Calculated properties

Crystal	Symmetry	Theory	Remark	Magnetic moment [μ_B/atom]
BaSrCuSi	Pmmn	r2SCAN	-	0.00
KP4N7	Pmn21	r2SCAN	-	0.00
In(SeO₄)(OH)	P1̄	r2SCAN	-	0.00
Nb2SeS3	Pm	optB86b-vdW	-	0.00
BaCdOSe	P6₃mc	r2SCAN	-	0.00
TlCaCl3	Pnma	r2SCAN+rVV10	-	0.00
Ga4AlAs5	Cmc21	r2SCAN+rVV10	-	0.00
CsCu₄S₃	P4/mmm	PBE	-	0.00
AgCuZnCl₄	Cmcm	r2SCAN	-	0.00
SrNd₄S₅F₄	P4/nmm	r2SCAN	4f moments left out	0.00
B1 potassium iodide	-	r2SCAN+rVV10	-	0.00
Sr₂Pt	Pnma	r2SCAN	-	0.00
sodium trichloromercurate (NaHgCl₃)	Pnma	HSE06+D3	-	0.00
ordered IrGe₀.₅Si₀.₅	P2₁/m	r2SCAN	-	0.00
La₂ON	P4/mmm	r2SCAN	-	0.00
BaPd	Cmcm	r2SCAN+rVV10	-	0.00
BaSeO3	P21/m	r2SCAN	-	0.00
CrMoO6	Pm	r2SCAN+U	-	0.00
Lu₂Ni₂O₇	Fd3̄m	r2SCAN	-	0.00
Ni₆InSb	Fm3̄m	r2SCAN	the magnetic order is undecided	0.04
SnB₂O₃F₂	P31m	r2SCAN+rVV10	-	0.00
Co₃Ni₂RuP₃	Amm2	LDA	-	0.00
SrAuBi	P4/nmm	r2SCAN+rVV10	-	0.00
defect chalcopyrite HgAl₂Se₄	I4̄	r2SCAN+rVV10	-	0.00